Calculated properties

Formula & Symmetry & Functional & Result & experiment \\
\hline
Fe3Co4Ni2Sn3 & P-3m1 & PBE & density of states within about 0.4 eV of the Fermi energy 0.936 states/eV per atom; spin polarization ratio near the Fermi energy -53.90 %; largest local magnetic moment (spin contribution) 2.950 μ_B & - \\
rock-salt tantalum carbide & - & PBEsol & ρ 14.65 g/cc; avg. NN distance r$_{NN}$ 2.220 Å; a 4.439 Å; average distance from the Ta site to its 6 nearest neighbors 2.220 Å & density 14.48 g/cm³ (theoretical density), a = 4.45 Å \\